TiVO4 in #44 by SOGGA (remark: doubtful: it includes the strain energy of another functional's geometry) → heat of formation -2.7 eV atom⁻¹
Ti4MoBi in #12 by MS-B86bl (remark: doubtful: it includes the strain energy of another functional's geometry) → heat of formation -0.1 eV atom⁻¹
BaMn2Ge2 in I4/mmm by r2SCAN (remark: doubtful: it includes the strain energy of another functional's geometry) → heat of formation -0.3 eV atom⁻¹
Sr2YS3 in #164 by r2SCAN+D3(BJ) → heat of formation -2.5 eV atom⁻¹
Sc2ZrO in #194 by PBEsol → heat of formation -1.6 eV atom⁻¹
La4RuAu in C2/c by PET-OMAD-S (machine-learned potential) → heat of formation -0.5 eV atom⁻¹
Y3CuAl3Ge2 in #189 by r2SCAN-L (remark: doubtful: it includes the strain energy of another functional's geometry) → heat of formation -0.7 eV atom⁻¹
Cd2Zn8Se3S5Te2 in #5 by mBEEF (remark: doubtful: it includes the strain energy of another functional's geometry) → heat of formation -0.7 eV atom⁻¹
RbTlIn2I4 in P2/m by HSE06 → heat of formation -0.9 eV atom⁻¹
Pt4SeS3 in #221 by BEEF-vdW (remark: doubtful) → heat of formation 0.0 eV atom⁻¹
Sn4SeS3C4N4F4 in Pm by rev-vdW-DF2 → heat of formation -0.6 eV atom⁻¹
Nb4W3 in #166 by HSE06 (remark: doubtful: it includes the strain energy of another functional's geometry) → heat of formation 0.0 eV atom⁻¹
Mg3ZnSe4 in P-43m by r2SCAN+SOC → heat of formation -1.3 eV atom⁻¹
Hf2PtS2TeSe3 in #8 by rev-vdW-DF2 → heat of formation -1.0 eV atom⁻¹
MoBr2Cl2 in #12 by MS2 (remark: doubtful: it includes the strain energy of another functional's geometry) → heat of formation -0.8 eV atom⁻¹
Ni8Sb in #139 by r2SCAN+rVV10 (remark: doubtful: it includes the strain energy of another functional's geometry) → heat of formation 0.0 eV atom⁻¹